Simulation summary

r2SCAN+rVV10 predicts that single-layer antimonene on a ZrN(100) electrode (remark: the sheet didn't stay whole) has an unrelaxed work of separation W_sep of 1.38 J/m², an interlayer spacing at the contact of 3.05 angstrom, a WF of the contact of 2.23 eV and a ΔE_vac on adding the sheet of 1.62 eV. r²SCAN gives Hf3P (310) (I-4) a surface energy of 2.15 J/m². r2SCAN+rVV10 gives hexagonal Nb2GaC(0001) grown on hexagonal AlN(0001)A (remark: this method failed a lab check: work of separation) a W_sep of 4.47 J/m². HSE06 + SOC predicts that the ZnCdTe (Zn fraction 0.5)/ZnMgTe (Zn fraction 0.125) interface grown on Zn0.5Cd0.5Te(001) has a conduction band step from the first layer to the second layer of 0.663 eV, a valence band step from the second layer to the first layer of 0.621 eV, a calculated energy gap of the first layer of 1.56 eV and a calculated energy gap of the second layer of 2.84 eV. HSE06 + SOC predicts that the SiGe (Ge fraction 0.59375)/SiSn (Sn fraction 0.125) interface grown on Si(001) has a conduction band step from the first layer to the second layer of -0.241 eV, a valence band step from the second layer to the first layer of 0.127 eV, a calculated energy gap of the first layer of 0.713 eV and a calculated energy gap of the second layer of 0.600 eV. r2SCAN with HSE06 band edges gives La on amorphous HfSiO4 (remark: a learned potential made the glass; doubtful) a Schottky barrier Φ_p of 5.05 eV. r2SCAN+rVV10 with HSE06 band edges gives MAX-phase Ti2AlN(0001)/rhombohedral Ba2NF(0001) (remark: this method failed a lab check: a barrier's change between two metals on one substrate) a Schottky barrier Φ_n of 0.514 eV and a Schottky barrier Φ_p of 1.32 eV. r2SCAN+rVV10 with HSE06 band edges predicts that P-3m1 CaZn2P2(0001) on P-3m1 SrZn2P2(0001) has a valence band step from the substrate to the film of 0.138 eV and a conduction band step from the substrate to the film of 0.189 eV. r2SCAN+rVV10 predicts that P63/mmc La(0001) on I41/amd ZrSiO4(100) has a shortest distance across the interface of 2.50 angstrom and an interfacial dipole of -0.183 eV. r2SCAN+rVV10 predicts that monoclinic AlNbO4(20-1) grown on trigonal SiO2(10-10) has a shortest distance across the interface of 1.63 angstrom. r²SCAN predicts that Ta3WC3 (R3m) has a ΔH_f of -0.55 eV atom⁻¹. r²SCAN predicts that ZnIn2SnN4 (Pmn21) has a ρ of 6.72 g/cc, an energy relative to the most stable decomposition products of 6 meV per atom and a cohesive energy (E_coh) of 3.67 eV atom⁻¹. r2SCAN+rVV10 with HSE06 band edges predicts that single-layer antimonene on a Bi(0001) electrode (remark: this method failed a lab check: a barrier's change between two contacts, against spectra) has a Schottky barrier Φ_n of 0.537 eV and a Schottky barrier Φ_p of 0.933 eV. r2SCAN+rVV10 predicts that Ta4C2N (P63/mmc) has an atomic volume of 12.2 Å3/atom. a dielectric-dependent hybrid + SOC gives β-Al0.25Ga1.75O3/β-Al1.25Ga0.75O3 on β-Al0.25Ga1.75O3(−201) a conduction band step from the first layer to the second layer of 0.874 eV, a calculated energy gap of the first layer of 5.31 eV and a calculated energy gap of the second layer of 6.44 eV. r2SCAN+rVV10 gives Fm-3m Cu(111) on R-3c Al2O3(01-12), fit 3 (remark: this method failed a lab check: work of separation) a W_sep of 1.15 J/m². r2SCAN+rVV10 predicts that antifluorite Na2O(111) grown on rhombohedral Ba3As2O8(0001) has a W_sep of 0.701 J/m², a shortest distance across the interface of 2.23 angstrom and an interfacial dipole of -0.770 eV. r²SCAN gives LiHf3Re2 (P4/nmm) a net magnetic moment μ of 0.00 Bohr magnetons per atom. r2SCAN+rVV10 with HSE06 band edges predicts that cubic NaCl(100) on top of tetragonal ZnCN2(100), coincidence cell 2 has a valence band step from the substrate to the film of -1.22 eV and a conduction band step from the substrate to the film of 0.547 eV. r2SCAN+rVV10 with HSE06 band edges gives zircon-type HfSiO4(100) on top of hexagonal WSe2(0001) a valence band step from the substrate to the film of -3.97 eV and a conduction band step from the substrate to the film of 1.90 eV. r²SCAN predicts that Ca2MgMn2As2O2 (I4/mmm) has a magnetisation μ_0M computed with the r²SCAN functional of 0.00 T. r²SCAN gives Mo/Cd2SeTe(110) an interface energy of 1.34 J/m². r2SCAN+rVV10 predicts that Ba2CdSiF2 (P63/mmc) has a shear modulus μ of 30 GPa and a Young's modulus (Y) of 76 GPa. r2SCAN+rVV10 gives cubic Si(110) grown on olivine-type Ca2GeO4(010) a W_sep of 1.49 J/m², a shortest distance across the interface of 1.69 angstrom and an interfacial dipole of 2.15 eV.